Calculated properties

formula & case & method & remark & ΔW$_{sep}$ per solute atom (Rice-Wang), solute at the most stable site of either fracture surface, negative for embrittlement [eV] \\
\hline
Mo substituting for Al at the (112)[1-10] symmetric tilt grain boundary in θ-CuAl2 & one solute atom per 0.83 nm² & RPBE & not checked against measurements; the fracture surfaces are metastable & 0.20 \\